First-principles data

Within HSE, Hf$_{3}$Ba$_{4}$O$_{10}$ (space group No. 139) is found to have a volume of 15.4 Å³/atom.

Within r²SCAN, In$_{2}$Ni$_{9}$Tb (space group No. 127) is found to have a volume of 13.4 Å³/atom.

Within r²SCAN, ZnAuZr$_{2}$ (110) (space group No. 59) is found to have a surface energy of 1.61 J/m2.

Within G0W0@r²SCAN, TiTaSbO6 (space group P-1) is found to have a least direct gap by G0W0 from r2SCAN of 4.29 eV and an excess of the least direct gap over the band gap by G0W0 from r2SCAN of 0.04 eV.

Within r²SCAN, Al$_{2}$HgS$_{4}$ (space group No. 227) is found to have a density of 4.64 g/cm³, an energy above competing phases of 20 meV/atom and a cohesive energy of 3.74 eV/atom. When it is measured, the density is 4.68 g/cm³ (spinel, metastable high-pressure phase, X-ray density).

Cd3TeS2 (space group Cmc21) was studied in r²SCAN+rVV10, where its shear modulus equals 15 GPa and its Young's modulus equals 41 GPa.

Within r²SCAN+rVV10, Al$_{2}$ZnZr (100) (space group No. 123) is found to have a surface energy of 2.00 J/m2.

Fe$_{4}$Zr$_{3}$Ge$_{4}$ (space group No. 71) was studied in r²SCAN, where its density equals 7.58 g/cm³, its energy above competing phases equals 36 meV/atom, its cohesive energy equals 5.14 eV/atom and its states at Fermi level equals 0.49 per eV per atom.

An O interstitial in Al₂BiP (space group I4̄2d, #122) was studied in r²SCAN+rVV10, against HSE06's band edges, where its defect's acceptor level, above the valence-band top equals 0.70 eV and its defect's deepest level, from the nearer band edge equals 0.71 eV.

Zn$_{3}$MoZr$_{4}$ (space group No. 229) was studied in r²SCAN, where its surface energy of the lowest termination of the easiest face equals 1.64 J/m² and its work function of the lowest termination of the easiest face equals 4.02 eV.

Within r²SCAN+rVV10, olivine-type SnMg$_{2}$S$_{4}$ is found to have an elongation of the equilibrium shape of 1.1, a flatness of the equilibrium shape of 1.103, a share of the equilibrium shape on its main form of face of 39 %, a mean surface energy of the equilibrium shape of 0.66 J/m², a formation energy of a 5 nm particle of -1.060 eV per atom and a sphericity of the equilibrium shape of 0.94.

Within r²SCAN, RhCo$_{2}$Mn$_{3}$As$_{3}$ (space group No. 38) is found to have a bulk modulus of 116 GPa.

Within r²SCAN, periclase (magnesium monoxide) is found to have a density of 3.63 g/cm³ and a cohesive energy of 5.26 eV/atom. Experiment gives it a density of 3.58 g/cm³ (magnesia) and a cohesive energy of 1000 kJ/mol, or 5.182 eV per atom.

Within r²SCAN, Ga$_{5}$MnV (310) (space group No. 65) is found to have a surface energy of 1.12 J/m2.

hcp yttrium (0001) (space group No. 194) was studied in r²SCAN, where its adsorption energy of whole N2 in r2SCAN equals -3.81 eV.

Within r²SCAN+rVV10, Sc$_{5}$Li$_{3}$Te$_{8}$ (space group No. 166) is found to have an energy of formation of -1.38 eV/atom.

Mg3Pt4Al (space group P4/mmm) was studied in r²SCAN, where its mean energy of a set of vacancies equals 0.98 eV.

Ir$_{4}$LuCa (space group No. 216) was studied in r²SCAN, where its root-mean-square Fermi velocity equals 3.25 10⁵ m/s, its plasma frequency along a equals 3.63 eV, its plasma frequency along b equals 3.63 eV and its plasma frequency along c equals 3.63 eV.

Within r²SCAN+U+rVV10, MoNi$_{7}$O$_{16}$ (space group No. 2) is found to have a largest atomic moment of 0.99 μB, a magnetisation of 0.00 T and a lead of parallel spins over the best other order of -2 meV per magnetic atom.

Within r²SCAN+U, V$_{2}$Ni$_{3}$Li$_{4}$Sb$_{3}$O$_{16}$ (space group No. 8) is found to have a volume of 10.8 Å³/atom.

RhPSe (space group No. 198) was studied in the study of doping limits (r²SCAN, against HSE06's band edges), where its n-type doping limit below the conduction-band bottom equals 0.05 eV, its p-type doping limit above the valence-band top equals 0.25 eV and its lower doping limit equals 0.05 eV.

Within r²SCAN, a neutral O monovacancy ($\mathrm{V_{O}}$) in MoInO$_{4}$ (space group No. 65) is found to have a change of the net moment by a vacancy of 0.00 μB.

Sb$_{3}$TeS$_{2}$ (space group No. 164) was studied in r²SCAN+D4, where its shear modulus equals 19 GPa and its Young's modulus equals 48 GPa.

Al$_{5}$Rh$_{3}$Ca$_{2}$ (010) (space group No. 72) was studied in r²SCAN, where its work function equals 3.66 eV.

Within r²SCAN, AlTa (space group No. 65) is found to have a volume of 16.6 Å³/atom.

InZn$_{3}$CuS$_{5}$ (space group No. 20) was studied in HSE, where its calculated band gap equals 2.19 eV.

Within r²SCAN, cadmium niobate (space group No. 227) is found to have a density of 6.19 g/cm³, an energy above competing phases of 12 meV/atom and a cohesive energy of 5.50 eV/atom. Measurements on Cd2Nb2O7 (Fd-3m) find a density of 6.28 g/cm³ (cubic, 298 K).

Within r²SCAN, scandium trialuminide (space group No. 166) is found to have a spin polarisation of the current, negative for the minority spin of 0.00 %, a lowest plasma frequency of any direction of 3.77 eV, a highest plasma frequency of any direction of 4.32 eV, a resistivity times mean free path of 19.2 10⁻¹⁶ Ω m², a resistivity times mean free path, along the best axis of 17.8 10⁻¹⁶ Ω m² and a resistivity times mean free path, along the worst axis of 22.6 10⁻¹⁶ Ω m².

Within HSE, calcite lutetium orthoborate (space group No. 167) is found to have an energy of formation of -3.20 eV/atom.

Within the study of a defect (r²SCAN, against HSE06's band edges), interstitial Li in rock-salt CaO (space group Fm-3m) is found to have a defect's formation energy in mid-gap, under the growth that favours it of 0.68 eV and an interstitial's formation energy in mid-gap, from its element of 0.68 eV.

InSr$_{2}$N (space group No. 63) was studied in r²SCAN, where its shear modulus equals 25 GPa and its Young's modulus equals 62 GPa.

InYSe$_{3}$ (space group No. 62) was studied in HSE, where its calculated least direct gap equals 1.75 eV and its calculated band gap with spin-orbit coupling equals 1.73 eV.